[r2SCAN+rVV10] HfBr4 bound to hydroxylated monoclinic HfO2(-111), areal OH densities: terminal 2.3/nm², bridging 2.3/nm², coverage 0.76 per nm², intact (remark: not checked against measurements; at best metastable, as a reacted form is lower in r2SCAN+rVV10; a bond of the surface opens): binding energy to the surface (negative if bound) = -3.01 eV
[RPA@PBEsol//r2SCAN+rVV10] RuO4/a-SiO2 (dried surface, strained exposed Si, 1.4 free OH nm⁻²), coverage 0.69 per nm², intact (remark: not checked against measurements; one small patch, and a learned potential made the glass; the surface is metastable, as it has a lower form): binding energy to the surface (negative if bound) = -0.61 eV
[r2SCAN+rVV10] MgCp2 adsorbed on Si(100)-(2×1), with one H on each dimer atom, coverage 0.85 per nm², intact (remark: not checked against measurements): binding energy to the surface (negative if bound) = -0.48 eV
[r2SCAN+rVV10] pyrrole adsorbed on amorphous Al2O3 with 7.2 OH per nm², coverage 0.90 per nm², intact (remark: not checked against measurements; one small patch, and a learned potential made the glass; the surface is metastable, as it has a lower form; a bond of the surface opens): binding energy to the surface (negative if bound) = -0.99 eV